Computed values

When Sc4AuGa3 in Pmm2 is calculated with r2SCAN, the ρλ figure of merit along the worst transport axis is 46.9 ×10⁻¹⁶ Ω m² and the transport spin polarization is 6 %.
When WPd2Pt in P4mm is calculated with r2SCAN, the absorptive part of the interband relative permittivity at 0.5 eV is 74, the absorptive part of the interband relative permittivity at 0.75 eV is 46, the absorptive part of the interband relative permittivity at 1 eV is 38, the absorptive part of the interband relative permittivity at 1.25 eV is 38, the absorptive part of the interband relative permittivity at 1.5 eV is 32 and the absorptive part of the interband relative permittivity at 2 eV is 25.